First-principles data

Q: What does r2SCAN meta-GGA give for BaLa2Ge2S8 (Cc)?
A: The refractive index with the optical electric field at polar angle 68° from the z-axis and azimuthal angle 0° from the x-axis is 2.262, the refractive index for light polarized along the b axis is 2.280 and the refractive index with the optical electric field at polar angle 22° from the z-axis and azimuthal angle 180° from the x-axis is 2.326.

Task: estimate the r2SCAN meta-GGA result for BOF (Cm).
Answer: refractive index with the optical electric field at polar angle 56° from the z-axis and azimuthal angle 180° from the x-axis 1.354, refractive index with the optical electric field at polar angle 34° from the z-axis and azimuthal angle 0° from the x-axis 1.429 and refractive index for light polarized along the b axis 1.558

Task: estimate the r2SCAN meta-GGA result for Zn3TeO6 (R3).
Answer: ordinary refractive index 2.070 and refractive index for polarisation parallel to the c-axis 2.037

Q: What does r2SCAN and r2SCAN+rVV10 give for Ba4As2S (I-42d)?
A: The ordinary refractive index is 2.714 and the refractive index for polarisation parallel to the c-axis is 2.773.

Q: What does r2SCAN meta-GGA give for Bi6HfO8(PO4)2 (C2)?
A: The refractive index with the optical electric field at polar angle 84° from the z-axis and azimuthal angle 180° from the x-axis is 2.075, the refractive index for light polarized along the b axis is 2.172 and the refractive index with the optical electric field at polar angle 6° from the z-axis and azimuthal angle 0° from the x-axis is 2.202.

Task: estimate the r2SCAN and r2SCAN+rVV10 result for Cu3TaTe2Se2 (Cmm2).
Answer: refractive index for polarisation parallel to the a-axis 2.869, refractive index for light polarized along the b axis 2.759 and refractive index for polarisation parallel to the c-axis 2.766

Task: estimate the r2SCAN meta-GGA result for AuCN (P6mm).
Answer: ordinary refractive index 2.500 and refractive index for polarisation parallel to the c-axis 2.510

Task: estimate the r2SCAN meta-GGA result for CaAg2SiTe4 (I-42m).
Answer: ordinary refractive index 2.731 and refractive index for polarisation parallel to the c-axis 2.736